Simulation summary

r2SCAN run on ZrPd4Zn3 (R-3m) finished: formation energy = -0.61 eV/atom
r2SCAN shifted to the HSE06 gap run on Na2PtC2 (P-3m1) finished: refractive index at 589 nm (across c) = 2.51, refractive index at 589 nm (along c) = 3.16
r2SCAN run on SrNiZn2 (Cmcm) finished: volume = 20.0 Å³/atom
r2SCAN+U run on CsCeMo2O8 (P-3m1) finished: volume = 22.6 Å³/atom